Cs3RbTl2Br6 (space group No. 12) by HSE06 hybrid DFT → calculated bandgap energy 4.48 eV
Pd3SbO8 (space group No. 166) by r2SCAN meta-GGA → Pd 4d projected DOS at the Fermi level (states/eV per Pd atom) 0.52, Sb 5s projected DOS at the Fermi level (states/eV per Sb atom) 0.00, Sb 5p projected DOS at the Fermi level (states/eV per Sb atom) 0.11, O 2p projected DOS at the Fermi level (states/eV per O atom) 0.19
PdAu5Zn8 (space group No. 82) by r2SCAN meta-GGA → CIELAB lightness L* 94, CIE 1976 a* coordinate -1, CIE b* 3, chroma in the CIE L*a*b* colour space 3
YAgTe2O8 (space group No. 82) by r2SCAN shifted to the HSE06 gap → RI (long-wavelength limit) 2.06, high-frequency relative permittivity 4.23, optical constant n at 589 nm 2.15, birefringence Δn at long wavelengths 0.064, Δn(589 nm) 0.081, E_onset (direct absorption, α = 1/μm) 2.70 eV